Calculated properties

| Formula | Symmetry | System | Theory | Remark | Result |
|---|---|---|---|---|---|
| SnGe7C2 | I-4m2 | - | DFT (PBEsol) | - | cell volume per atom 19 Å3/atom |
| HfSi2C3 | Imm2 | (100)-oriented surface, 9.6 Å slab | HLE16 | - | CBM depth below vacuum 4.0 eV |
| Rb2MgCdF6 (rubidium magnesium cadmium fluoride) | Fm-3m | neutral v_F center, 30-atom cell, chemical potentials of the pure elements | r2SCAN meta-GGA | - | formation enthalpy 5.8 eV |
| Cd2Mg2TeS3 | Cm | - | r2SCAN meta-GGA | - | crystal density 3.912 g cm⁻³; average distance from each atom to its closest neighbor 2.512 Å; a-axis length 14.01 Å; cell parameter along the b axis 4.221 Å; cell length c 7.251 Å; ∠(a, c) of the conventional cell 100.0 deg |
| Co3ZnC (cobalt zinc carbide) | R-3m | - | r2SCAN meta-GGA | - | density of states N(E) averaged over approximately EF ± 0.4 eV 0.726 states/eV per atom; spin polarisation in the vicinity of the Fermi level -60.07 %; largest local magnetic moment (spin contribution) 1.521 μB |
| Cs2LiSb | Cmcm | (010) surface, 21.8 Å film | rev-vdW-DF2 | doubtful: the gap is so narrow that the bands may be crossed or inverted | computed direct gap Eg,dir 0.148 eV |
| Hf3Zr2Mn intermetallic | Cmmm | (100)-oriented surface, 7.3 Å slab | DFT-LDA | - | work function φ 4.3 eV |
| V2CoAl intermetallic | I4/mmm | - | DFT-LDA | - | density of states N(E) averaged over approximately EF ± 0.4 eV 1.022 states/eV per atom; spin polarisation in the vicinity of the Fermi level -0.22 %; largest local magnetic moment (spin contribution) 0.078 μB |
| Mg2Ni3B (magnesium nickel boride) | R-3m | neutral B_Ni center, 24-atom cell, chemical potentials of the pure elements | AM05 | doubtful: it includes the strain energy of another functional's geometry | formation enthalpy 1.0 eV |
| MgZnS2 | Cm | - | DFT (PBEsol) | - | cell volume per atom 21 Å3/atom |
| K4PdAs2 (potassium palladium arsenide) | R-3m | (11-20)-oriented surface, 8.3 Å slab | BLYP | - | work function φ 2.1 eV |
| RbScTe2 (rubidium scandium telluride) | R-3m | (11-20)-oriented surface, 6.4 Å slab | HSE06 hybrid DFT | - | surface formation energy 0.4 J m-2 |